WC run on MoGeO2 [No. 166], -1% uniaxial strain along [11-20] finished: average electron speed at the Fermi level = 6.181 10⁵ m/s
DFT (PBEsol) run on Y3Zn2In [P4/mmm] finished: electronic density of states near the Fermi level (within about 0.4 eV) = 0.761 states/eV per atom
DFT (r2SCAN) run on RbSbO2 [C2/c] finished: lowest Γ-point phonon frequency excluding acoustic modes (imaginary reported as negative) = 58.89 cm-1, mean high-frequency relative permittivity = 3.390, directionally averaged long-wavelength refractive index = 1.841
SevenNet-0 (machine-learned potential) run on BaLaCu2Bi2 [P-3m1] finished: incompressibility = 45 GPa
HSE03 run on LaNiN2 [P4/mmm] finished: electronic density of states near the Fermi level (within about 0.4 eV) = 0.675 states/eV per atom, Γ-point frequency of the computational cell's topmost phonon branch = 680.7 cm-1
r²SCAN+SOC run on Ta4Ge3P [C2] finished: electronic density of states near the Fermi level (within about 0.4 eV) = 0.630 states/eV per atom
DFT (PBEsol) run on Ba2Sr2P2O [No. 139] finished: volume = 27.5 Å^3/atom
DFT (r2SCAN) run on NbAuIn2 [P4/mmm] finished: electronic density of states near the Fermi level (within about 0.2 eV) = 0.299 states/eV per atom, average electron speed at the Fermi level = 5.377 10⁵ m/s, Drude ħω_p (rms average over x, y and z) = 4.178 eV, bare in-plane plasma frequency ω_p,ab = 4.170 eV, ħω_p,c = 4.194 eV, ρ × λ (directional average) = 22.39 10⁻¹⁶ Ω m²